DFT results

compound & system & method & remark & B$_H$ [GPa] & Hill shear modulus, G$_H$ [GPa] \\
\hline
Mg-doped tetragonal (P42/nmc) Hf$_{0.25}$Zr$_{0.75}$O$_2$ with Mg on 3.12% of cation sites and compensating vacancies on 1.56% of O sites & stress-free, one quasi-random Zr24Hf7MgO63 cell & r2SCAN+rVV10 & not checked against measurements & 183 & 65 \\